According to scalar-relativistic CCSD(T), the isolated neutral Al–Ar diatomic system (lowest electronic state found, relative to the separate atoms) (remark: not checked against measurements) has an energy relative to the separated atoms at R = 2.8 Å of 0.184 eV, an energy relative to the separated atoms at R = 3 Å of 0.085 eV and an energy relative to the separated atoms at R = 3.25 Å of 0.020 eV.
According to scalar-relativistic PBE0, the isolated neutral N–In diatomic system (lowest electronic state found, relative to the separate atoms) (remark: not checked against measurements) has an energy relative to the separated atoms at R = 1.6 Å of 1.316 eV, an energy relative to the separated atoms at R = 1.8 Å of -1.048 eV and an energy relative to the separated atoms at R = 2 Å of -1.673 eV.
At the scalar-relativistic MP2 level, the isolated neutral Sc–Ru diatomic system (lowest electronic state found, relative to the separate atoms) (remark: not checked against measurements; less sure, as one determinant describes the pair poorly; far from CCSD(T), as second order isn't enough) shows an energy relative to the separated atoms at R = 1.5 Å of -0.179 eV, an energy relative to the separated atoms at R = 1.6 Å of -3.429 eV and an energy relative to the separated atoms at R = 1.8 Å of -4.908 eV.
According to scalar-relativistic ωB97M-V, the isolated neutral Mn–La diatomic system (lowest electronic state found, relative to the separate atoms) (remark: not checked against measurements) has an energy relative to the separated atoms at R = 0.3 Å of 8666.1 eV, an energy relative to the separated atoms at R = 0.35 Å of 5837.5 eV, an energy relative to the separated atoms at R = 0.4 Å of 4090.1 eV, an energy relative to the separated atoms at R = 0.45 Å of 2909.3 eV, an energy relative to the separated atoms at R = 0.5 Å of 2073.0 eV and an energy relative to the separated atoms at R = 0.6 Å of 1115.0 eV.
According to scalar-relativistic CCSD(T), the isolated neutral Sc–Pd diatomic system (lowest electronic state found, relative to the separate atoms) (remark: not checked against measurements) has an energy relative to the separated atoms at R = 0.7 Å of 541.2 eV, an energy relative to the separated atoms at R = 0.8 Å of 310.6 eV, an energy relative to the separated atoms at R = 0.9 Å of 184.7 eV, an energy relative to the separated atoms at R = 1 Å of 112.8 eV, an energy relative to the separated atoms at R = 1.1 Å of 69.62 eV and an energy relative to the separated atoms at R = 1.2 Å of 42.63 eV.
At the scalar-relativistic CCSD(T) level, the isolated neutral Cr–Pt diatomic system (lowest electronic state found, relative to the separate atoms) (remark: not checked against measurements; lacks spin-orbit coupling, which matters here) shows an energy relative to the separated atoms at R = 1 Å of 144.0 eV, an energy relative to the separated atoms at R = 1.1 Å of 87.22 eV, an energy relative to the separated atoms at R = 1.2 Å of 52.81 eV, an energy relative to the separated atoms at R = 1.3 Å of 31.57 eV, an energy relative to the separated atoms at R = 1.4 Å of 18.44 eV and an energy relative to the separated atoms at R = 1.5 Å of 10.30 eV.
According to scalar-relativistic PBE0, the isolated neutral Xe–Cs diatomic system (lowest electronic state found, relative to the separate atoms) (remark: not checked against measurements) has an energy relative to the separated atoms at R = 3.75 Å of 0.097 eV and an energy relative to the separated atoms at R = 4 Å of 0.050 eV.
According to scalar-relativistic MP2, the isolated neutral Ar–Tc diatomic system (lowest electronic state found, relative to the separate atoms) (remark: not checked against measurements) has an energy relative to the separated atoms at R = 2.2 Å of 1.482 eV, an energy relative to the separated atoms at R = 2.4 Å of 0.883 eV, an energy relative to the separated atoms at R = 2.6 Å of 0.557 eV, an energy relative to the separated atoms at R = 2.8 Å of 0.350 eV and an energy relative to the separated atoms at R = 3 Å of 0.212 eV.
According to scalar-relativistic ωB97M-V, the isolated neutral N–Ar diatomic system (lowest electronic state found, relative to the separate atoms) (remark: not checked against measurements) has an energy relative to the separated atoms at R = 0.1 Å of 9426.9 eV, an energy relative to the separated atoms at R = 0.125 Å of 6629.7 eV, an energy relative to the separated atoms at R = 0.15 Å of 4908.5 eV, an energy relative to the separated atoms at R = 0.2 Å of 2940.3 eV, an energy relative to the separated atoms at R = 0.25 Å of 1872.0 eV and an energy relative to the separated atoms at R = 0.3 Å of 1243.8 eV.
At the scalar-relativistic LDA level, an isolated pair of neutral Hf atoms (lowest electronic state found, relative to the separate atoms) (remark: not checked against measurements) shows an energy relative to the separated atoms at R = 0.9 Å of 425.4 eV and an energy relative to the separated atoms at R = 1 Å of 250.6 eV.
According to scalar-relativistic MP2, the isolated neutral Sc–Ga diatomic system (lowest electronic state found, relative to the separate atoms) (remark: not checked against measurements) has an energy relative to the separated atoms at R = 0.2 Å of 11867.0 eV, an energy relative to the separated atoms at R = 0.25 Å of 7219.4 eV, an energy relative to the separated atoms at R = 0.3 Å of 4664.1 eV, an energy relative to the separated atoms at R = 0.35 Å of 3185.7 eV, an energy relative to the separated atoms at R = 0.4 Å of 2278.5 eV and an energy relative to the separated atoms at R = 0.45 Å of 1646.3 eV.
At the scalar-relativistic ωB97M-V level, the isolated neutral V–Se diatomic system (lowest electronic state found, relative to the separate atoms) (remark: not checked against measurements) shows an energy relative to the separated atoms at R = 1.2 Å of 44.86 eV, an energy relative to the separated atoms at R = 1.3 Å of 28.57 eV, an energy relative to the separated atoms at R = 1.4 Å of 17.05 eV, an energy relative to the separated atoms at R = 1.5 Å of 9.462 eV, an energy relative to the separated atoms at R = 1.6 Å of 4.493 eV and an energy relative to the separated atoms at R = 1.8 Å of -1.021 eV.
At the scalar-relativistic ωB97M-V level, the isolated neutral I–Tl diatomic system (lowest electronic state found, relative to the separate atoms) (remark: not checked against measurements; lacks spin-orbit coupling, which matters here) shows an energy relative to the separated atoms at R = 2 Å of 3.607 eV, an energy relative to the separated atoms at R = 2.2 Å of -0.498 eV and an energy relative to the separated atoms at R = 2.4 Å of -2.429 eV.
At the scalar-relativistic LDA level, the isolated neutral Li–Nb diatomic system (lowest electronic state found, relative to the separate atoms) (remark: not checked against measurements) shows an energy relative to the separated atoms at R = 1.4 Å of 4.115 eV, an energy relative to the separated atoms at R = 1.5 Å of 2.812 eV, an energy relative to the separated atoms at R = 1.6 Å of 1.909 eV, an energy relative to the separated atoms at R = 1.8 Å of 0.248 eV, an energy relative to the separated atoms at R = 2 Å of -0.610 eV and an energy relative to the separated atoms at R = 2.2 Å of -1.087 eV.
According to scalar-relativistic LDA, the isolated neutral Sr–Cd diatomic system (lowest electronic state found, relative to the separate atoms) (remark: not checked against measurements) has an energy relative to the separated atoms at R = 2.2 Å of 3.361 eV, an energy relative to the separated atoms at R = 2.4 Å of 1.929 eV, an energy relative to the separated atoms at R = 2.6 Å of 0.943 eV, an energy relative to the separated atoms at R = 2.8 Å of 0.362 eV, an energy relative to the separated atoms at R = 3 Å of 0.032 eV and an energy relative to the separated atoms at R = 3.25 Å of -0.170 eV.
According to scalar-relativistic ωB97M-V, an isolated pair of neutral H and Pd atoms (lowest electronic state found, relative to the separate atoms) (remark: not checked against measurements) has an energy relative to the separated atoms at R = 0.25 Å of 603.2 eV, an energy relative to the separated atoms at R = 0.3 Å of 413.2 eV, an energy relative to the separated atoms at R = 0.35 Å of 289.3 eV, an energy relative to the separated atoms at R = 0.4 Å of 204.7 eV, an energy relative to the separated atoms at R = 0.45 Å of 146.2 eV and an energy relative to the separated atoms at R = 0.5 Å of 105.3 eV.
According to scalar-relativistic MP2, the isolated neutral Cr–Ni diatomic system (lowest electronic state found, relative to the separate atoms) (remark: not checked against measurements; less sure, as one determinant describes the pair poorly) has an energy relative to the separated atoms at R = 1.5 Å of 2.886 eV, an energy relative to the separated atoms at R = 1.6 Å of 2.279 eV and an energy relative to the separated atoms at R = 1.8 Å of 1.062 eV.
At the scalar-relativistic LDA level, the isolated neutral Y–Re diatomic system (lowest electronic state found, relative to the separate atoms) (remark: not checked against measurements) shows an energy relative to the separated atoms at R = 0.8 Å of 598.5 eV, an energy relative to the separated atoms at R = 0.9 Å of 359.8 eV and an energy relative to the separated atoms at R = 1 Å of 217.5 eV.
At the scalar-relativistic MP2 level, the isolated neutral Mg–Cl diatomic system (lowest electronic state found, relative to the separate atoms) (remark: not checked against measurements) shows an energy relative to the separated atoms at R = 0.4 Å of 996.9 eV, an energy relative to the separated atoms at R = 0.45 Å of 755.1 eV, an energy relative to the separated atoms at R = 0.5 Å of 558.1 eV, an energy relative to the separated atoms at R = 0.6 Å of 314.3 eV, an energy relative to the separated atoms at R = 0.7 Å of 188.9 eV and an energy relative to the separated atoms at R = 0.8 Å of 120.6 eV.
At the scalar-relativistic Hartree-Fock level, the isolated neutral Xe–W diatomic system (lowest electronic state found, relative to the separate atoms) (remark: not checked against measurements; lacks spin-orbit coupling, which matters here) shows an energy relative to the separated atoms at R = 2 Å of 8.828 eV, an energy relative to the separated atoms at R = 2.2 Å of 4.479 eV, an energy relative to the separated atoms at R = 2.4 Å of 2.356 eV, an energy relative to the separated atoms at R = 2.6 Å of 1.317 eV, an energy relative to the separated atoms at R = 2.8 Å of 0.791 eV and an energy relative to the separated atoms at R = 3 Å of 0.505 eV.
At the scalar-relativistic r2SCAN level, the isolated neutral Sc–Zr diatomic system (lowest electronic state found, relative to the separate atoms) (remark: not checked against measurements; r2SCAN's free Zr atom has a configuration that isn't the lowest in CCSD(T)) shows an energy relative to the separated atoms at R = 0.9 Å of 193.4 eV, an energy relative to the separated atoms at R = 1 Å of 122.9 eV, an energy relative to the separated atoms at R = 1.1 Å of 78.41 eV, an energy relative to the separated atoms at R = 1.2 Å of 50.35 eV, an energy relative to the separated atoms at R = 1.3 Å of 32.00 eV and an energy relative to the separated atoms at R = 1.4 Å of 19.88 eV.
According to scalar-relativistic MP2, the isolated neutral Ar–Ge diatomic system (lowest electronic state found, relative to the separate atoms) (remark: not checked against measurements) has an energy relative to the separated atoms at R = 2.6 Å of 0.123 eV and an energy relative to the separated atoms at R = 2.8 Å of 0.009 eV.
At the scalar-relativistic LDA level, the isolated neutral Al–La diatomic system (lowest electronic state found, relative to the separate atoms) (remark: not checked against measurements) shows an energy relative to the separated atoms at R = 0.6 Å of 769.3 eV, an energy relative to the separated atoms at R = 0.7 Å of 461.9 eV, an energy relative to the separated atoms at R = 0.8 Å of 287.3 eV, an energy relative to the separated atoms at R = 0.9 Å of 189.0 eV, an energy relative to the separated atoms at R = 1 Å of 131.1 eV and an energy relative to the separated atoms at R = 1.1 Å of 93.30 eV.
According to scalar-relativistic PBE0, the isolated neutral Be–Ne diatomic system (lowest electronic state found, relative to the separate atoms) (remark: not checked against measurements) has an energy relative to the separated atoms at R = 0.25 Å of 638.7 eV, an energy relative to the separated atoms at R = 0.3 Å of 439.9 eV, an energy relative to the separated atoms at R = 0.35 Å of 322.4 eV, an energy relative to the separated atoms at R = 0.4 Å of 247.5 eV, an energy relative to the separated atoms at R = 0.45 Å of 190.9 eV and an energy relative to the separated atoms at R = 0.5 Å of 144.6 eV.